First-principles data

crystal & system & method & minimum S-Co distance between adsorbate S and surface Co [angstrom] & largest adsorption-induced change in S-C bond length [angstrom] & largest adsorption-induced change in S-H bond length [angstrom] \\
\hline
BuSH adsorbed on bare CoSi2(111), ending in a Si-Co-Si trilayer & molecular adsorption, coverage 0.91 nm⁻² & r2SCAN+rVV10 & 2.25 & 0.033 & 0.014 \\